First-principles data

According to r2SCAN meta-GGA, SrScPuO6 in P-31c, No. 163 has a calculated smallest direct band-gap energy Eg,dir of 2.04 eV and a calculated fundamental gap including spin–orbit effects of 1.61 eV. At the HSE06 hybrid DFT level, K3Ce2YO6 in C2/m shows a calculated smallest direct band-gap energy Eg,dir of 2.83 eV. According to r²SCAN+U, AgCu2F6 in C2/m, No. 12 has a calculated smallest direct band-gap energy Eg,dir of 1.11 eV. At the HSE06 hybrid DFT level, MnAl2Sb2(PO4)6 in P21/c shows a calculated smallest direct band-gap energy Eg,dir of 4.20 eV and a calculated fundamental gap including spin–orbit effects of 4.21 eV. According to HSE06 hybrid DFT, Li3SmDy2Se6 in C2/m, No. 12 (remark: 4f levels left out) has a calculated smallest direct band-gap energy Eg,dir of 2.88 eV. According to HSE06 hybrid DFT, NaHgCl3 in Pnma, No. 62 has a calculated smallest direct band-gap energy Eg,dir of 4.11 eV, a calculated fundamental gap including spin–orbit effects of 3.88 eV and a calculated direct band gap with SOC of 4.10 eV. At the HSE06 hybrid DFT level, Cu2CrS4 in I-42m, No. 121 shows a calculated smallest direct band-gap energy Eg,dir of 1.42 eV and a calculated fundamental gap including spin–orbit effects of 1.15 eV. According to HSE06 hybrid DFT, C8H12ClNO2 in Cc has a calculated smallest direct band-gap energy Eg,dir of 4.12 eV and a calculated fundamental gap including spin–orbit effects of 4.12 eV. According to GW (G0W0 from r²SCAN), zinc-blende Ge0.5Si0.5 has a calculated smallest direct band-gap energy Eg,dir of 2.61 eV, a quasiparticle residue at the top of the valence band of 0.78, a Z_CBM of 0.79, a calculated fundamental gap including spin–orbit effects of 1.19 eV and a calculated direct band gap with SOC of 2.56 eV. In experiments on Ge0.5Si0.5 (alloy, amorphous), the optical gap is 1.45 eV (film, hydrogenated a-Si,Ge:H, about 50 at.% Ge, glow discharge, Tauc plot). According to HSE06 hybrid DFT, Ca2CrWO6 in P-1, No. 2 has a calculated smallest direct band-gap energy Eg,dir of 0.81 eV. According to HSE06 hybrid DFT, K6InF12 in R-3, No. 148 has a calculated smallest direct band-gap energy Eg,dir of 3.48 eV. According to r²SCAN+U, FeSeO4·H2O in C2/c, No. 15 has a calculated smallest direct band-gap energy Eg,dir of 2.35 eV.